We ran r2SCAN+U on cubic BaLaCrTiO6 in F-43m and found that its formation energy is -3.27 eV per atom. We ran r²SCAN on Ca2RhAu in P4/mmm and found that its unscreened plasma energy of free electrons is 4.22 eV, its least unscreened plasma energy over polarisations is 4.02 eV, its lowest plasmon is 11.00 eV, its plasmonic quality −ε1/ε2 at 633 nm is 0.97, its sunlight absorbed by an opaque piece is 34 % and its daylight through a 10 nm film is 37 %. When tetragonal K2TlInTe4 in I-42m is calculated with r2SCAN+rVV10 shifted to the HSE06 gap, the refractive index at 589 nm (across c) is 3.96 and the refractive index at 589 nm (along c) is 4.24. We ran r²SCAN on BaNiCuSi in P-3m1 and found that its resistivity times mean free path along worst axis is 92.3 ×10⁻¹⁶ Ω m². We ran r2SCAN+rVV10 on monoclinic CsPbPSe4 in P21/m and found that its electrons per atom (filled shells, Cs 5p) is 6.0, its band centre from the valence band top (filled shells, Cs 5p) is -7.94 eV, its electrons per atom (filled shells, Pb 6s) is 2.0, its band centre from the valence band top (filled shells, Pb 6s) is -6.82 eV, its electrons per atom (filled shells, Pb 6p) is 1.5 and its electrons per atom (filled shells, P 3p) is 2.9. We ran r²SCAN on CeSc3Ru3 in R3m and found that its resistivity times mean free path along worst axis is 24.9 ×10⁻¹⁶ Ω m². We ran r²SCAN on orthorhombic Ta2Nb10RuAu3 in Pmmm and found that its mean Bader basin volume (Ta) is 16.6 Å³, its mean Bader basin volume (Nb) is 15.8 Å³, its mean Bader basin volume (Ru) is 21.2 Å³ and its mean Bader basin volume (Au) is 22.8 Å³. We ran r2SCAN shifted to the HSE06 gap on Na2SnGe2O6(OH)2 in P-1 and found that its refractive index at long wavelengths is 1.67, its electronic permittivity is 2.78, its refractive index at 589 nm is 1.69, its birefringence at long wavelengths is 0.028, its birefringence at 589 nm is 0.029 and its Abbe number is 48. We ran r²SCAN on monoclinic Ba2YCu5S6 in C2/m and found that its electron density of states mass is 1.5 m_e, its effective density of conduction states at 300 K is 4.5e+19 per cm³, its distance to the next conduction band is 0.54 eV, its hole mass is 1.0 m_e, its hole density of states mass is 1.2 m_e and its effective density of valence states at 300 K is 3.5e+19 per cm³. When orthorhombic CaV4O10 in Pmm2 is calculated with r2SCAN+U, the mean field temperature is 92 K, the Curie Weiss temperature is -97 K, the magnon bandwidth is 40 meV and the fastest magnon speed is 13 km/s. When orthorhombic LiSnSbS4 in Imma is calculated with HSE06, the theoretical band gap is 0.59 eV. When monoclinic Cs3TmBi2Se6 in C2/m is calculated with r2SCAN+rVV10 shifted to the HSE06 gap, the refractive index at long wavelengths is 2.70, the electronic permittivity is 7.30, the refractive index at 589 nm is 3.03, the birefringence at long wavelengths is 0.214, the birefringence at 589 nm is 0.352 and the onset of direct absorption at 1 per μm is 2.85 eV. We ran r²SCAN on tetragonal Nb2Rh2In in P4/mbm and found that its mean Bader basin volume (Nb) is 14.1 Å³, its mean Bader basin volume (Rh) is 18.7 Å³ and its mean Bader basin volume (In) is 20.1 Å³. When Sc12PdIn3 in P4/mmm is calculated with r²SCAN, the nearest neighbours (Sc–Pd) is 2.99 Å, the nearest neighbours (Sc–Sc) is 2.99 Å and the nearest neighbours (Sc–In) is 3.20 Å. When B8P4Br6 in P-1 is calculated with r2SCAN+rVV10, the hole mass (at 19° from [011]) is 0.58 m_e, the hole mass (at 19° from [101]) is 1.7 m_e and the hole mass (along [11−1]) is 4.2 m_e. When monoclinic PtCu2Au8 in C2/m is calculated with r²SCAN, the resistivity times mean free path along worst axis is 10.6 ×10⁻¹⁶ Ω m². We ran r²SCAN on Rh2AgSi in P4/mmm and found that its interband ε2 (3 eV) is 15 and its interband ε2 (5 eV) is 5.6. When TlSmGeS4 in P21/m is calculated with r2SCAN+rVV10, the mean Bader charge (Tl) is 0.71 e, the mean Bader charge (Sm) is 1.97 e, the mean Bader charge (Ge) is 1.39 e and the mean Bader charge (S) is -1.02 e. When tetragonal CrV2O4 in I41/a is calculated with HSE06, the theoretical least direct gap is 2.17 eV. We ran r²SCAN on orthorhombic Ta2NiB3 in Fmmm and found that its mean Bader basin volume (Ta) is 11.8 Å³, its mean Bader basin volume (Ni) is 11.6 Å³ and its mean Bader basin volume (B) is 8.7 Å³. We ran r²SCAN on Sr3Ga4 in Immm (remark: metallic, and in good metals electrons carry most of the heat) and found that its bulk over shear modulus is 1.56, its longitudinal sound speed is 3.93 km/s, its transverse sound speed is 2.31 km/s, its mean sound speed is 2.56 km/s, its Debye temperature is 248 K and its minimum lattice thermal conductivity is 0.51 W/(m K). We ran r2SCAN+rVV10 on monoclinic TlCrSnTe4 in Pm and found that its formation energy is -0.30 eV per atom. We ran r²SCAN on Rh6In5Ga in Cmmm and found that its electrons per atom (filled shells, Rh 4d) is 8.5, its band centre from the Fermi level (filled shells, Rh 4d) is -2.71 eV, its electrons per atom (filled shells, In 5s) is 0.9, its band centre from the Fermi level (filled shells, In 5s) is -7.23 eV, its electrons per atom (filled shells, In 5p) is 2.0 and its band centre from the Fermi level (filled shells, In 5p) is -4.43 eV. We ran r2SCAN+rVV10 on trigonal YScTe2 in P-3m1 and found that its width of hyperbolic range is 0.00 eV and its mean interband ε2 from 800 to 2500 nm is 18.